Mn_i in NbB2 (P6/mmm) was studied in PBEsol on r2SCAN geometries (remark: not checked against measurements; it pushes an atom of B off its site), where its dissolution energy of Mn, referenced to bulk Mn equals 5.77 eV.